DFT (r2SCAN) predicts that Ge impurity at the Σ5 (310)[001] symmetric tilt grain boundary in face-centered cubic Cu (most compressed Cu substitutional site, solute coverage 1/0.81 nm⁻²) (remark: this method missed its lab check) has an E_seg relative to a substitutional site in bulk Cu (negative if bound) of -0.37 eV.
DFT (r2SCAN) gives Zn solute atom at a CSL interface of Cu(111) and Ru(0001) (substituting on the most compressed Cu site, one solute atom per 0.72 nm², matched at 13:12 surface cells, rotated by 16.1°, Ru strained by -2.7% and -2.7%) (remark: not checked against measurements; an idealized interface, with no sites tried inside the Ru) an E_seg relative to a substitutional site in bulk Cu (negative if bound) of 0.01 eV.
RPBE predicts that Al solute atom at a CSL interface of Cu(111) and Mo(110) (1 solute per 1.11 nm², 10:8 surface unit cell match, twist angle 5.3°, Mo strain 0.3% and -1.7%) (remark: not checked against measurements; an idealized interface, with no sites tried inside the Mo) has an energy change on moving the solute from a substitutional site in bulk Cu to the most stable segregation site of -0.23 eV.
DFT (r2SCAN) predicts that Re at the Cu(111)/β-Si3N4(0001) coincidence interface (on the most strongly compressed Cu site, 0.50 nm²/solute, 9:1 matched surface cells, rotated 0°, Si3N4 strained by -0.3%/-0.3%) (remark: not checked against measurements; an idealized interface, with no sites tried inside the Si3N4) has an E_seg relative to a substitutional site in bulk Cu (negative if bound) of 0.01 eV.
DFT (r2SCAN) predicts that Al at the coincidence interface of Cu(111) with C-terminated 3C-SiC(-1-1-1) (substituting on the most open Cu site, one solute atom per 0.72 nm², matched at 13:9 surface cells, rotated by 13.9°, SiC strained by -1.4% and -1.4%) (remark: not checked against measurements; an idealized interface, with no sites tried inside the SiC) has an E_seg relative to a substitutional site in bulk Cu (negative if bound) of -0.03 eV.
RPBE predicts that S segregant at the N-terminated Cu(111)/TiN(111) coincidence interface (areal solute density 1/0.66 nm⁻², commensurate 4:3 surface cells, θ = 30°, ε(TiN) = -2.4%, -2.4%) (remark: not checked against measurements; an idealized interface, with no sites tried inside the TiN) has an energy change on moving the solute from a substitutional site in bulk Cu to the most stable segregation site of -0.13 eV.
DFT (PBEsol) gives Ag at the coincidence interface of Cu(111) with Al-terminated α-Al2O3(0001) (one solute atom per 0.72 nm², matched at 13:4 surface cells, rotated by 13.9°, Al2O3 strained by -4.2% and -4.2%) (remark: not checked against measurements; an idealized interface, with no sites tried inside the Al2O3; the cell's two interfaces act on each other across the thin layer) an energy change on moving the solute from a substitutional site in bulk Cu to the most stable segregation site of -0.62 eV.
DFT (PBEsol) gives Zr at the coincidence interface of Cu(111) with bcc Ta(110) (one solute atom per 0.78 nm², matched at 14:10 surface cells, rotated by 10.2°, Ta strained by 3.1% and -2.7%) (remark: not checked against measurements; an idealized interface, with no sites tried inside the Ta) an energy change on moving the solute from a substitutional site in bulk Cu to the most stable segregation site of -0.43 eV.
DFT (PBEsol) gives Zr at the Cu/TaN coincidence phase boundary, (111) plane of Cu against the Ta-terminated (0001) plane of WC-type TaN (areal solute density 1/0.66 nm⁻², commensurate 4:3 surface cells, θ = 30°, ε(TaN) = -0.6%, -0.6%) (remark: not checked against measurements; an idealized interface, with no sites tried inside the TaN) an energy change on moving the solute from a substitutional site in bulk Cu to the most stable segregation site of -0.19 eV.
DFT (r2SCAN) predicts that Mg segregant at the O-terminated Cu(111)/SiO2(0001) coincidence interface (SiO2 as α-quartz) (substituting for Cu 0.8 Å from the interface plane, towards the SiO2, one solute atom per 0.66 nm², matched at 4:1 surface cells, rotated by 0°, SiO2 strained by 2.8% and 2.8%) (remark: not checked against measurements; an idealized interface, with no sites tried inside the SiO2; the solute relaxes over 1 Å off that site) has an E_seg relative to a substitutional site in bulk Cu (negative if bound) of -2.11 eV.